Calculated properties

- Si, substitutional Sn atom paired with the C interstitial, charge +1, spin 1/2, about Cs symmetry, nucleus: Si with 4 Si at 2.33 to 2.36 Å, 3.2 Å from the atom with the most spin, mean of 2 alike: DD-PBE0 on HSE06 geometries (remark: sensitive to the k-mesh) Voronoi atomic spin population ρ 0.038 electrons
- 4H-SiC [P6<sub>3</sub>mc], B-on-C substitution paired with a F-on-C substitution, 4H polytype, charge +1, spin 1/2, on the quasi-cubic site of C and the quasi-cubic site of C, about C1 symmetry, nucleus: Si with 3 C at 1.84 to 1.86 Å, with the most spin: PBEsol on HSE06 geometries (remark: this charge is never the stable one) Voronoi atomic spin population ρ 0.275 electrons